gaseous WOF4(AsH3)⁺, doublet, cation of: (arsine)tetrafluorooxotungsten by ωB97X-D3(BJ) → Hirshfeld ρs(O) 0.00, lowest Hirshfeld spin population on a single F atom 0.00, highest F Hirshfeld spin population 0.04, Hirshfeld spin population on the arsine ligand 0.92